crystal, case, method, remark, mean Sr–X distance (X = bonded atom) [Å], shortest Sr–ligand distance [Å], effective coordination number of Sr, maximum strontium offset with respect to its site in the ideal structure [Å], mean Ti–X distance (X = bonded atom) [Å], shortest Ti–ligand distance [Å]
Ruddlesden-Popper Sr5Ti4O13 with 1 Ti replaced by Sn per 2 formula units, "stress-free, space group C2", r2SCAN+rVV10, not checked against measurements, 2.707, 2.467, 10.2, 0.08, 1.954, 1.924